| formula | space group | case | theory | density of states within about 0.4 eV of the Fermi energy [states/eV per atom] |
|---|---|---|---|---|
| ZrTiN2 | P-3m1 | neutral Ti-on-Zr antisite (site 2 of 2), 48-atom cell | r²SCAN | 0.381 |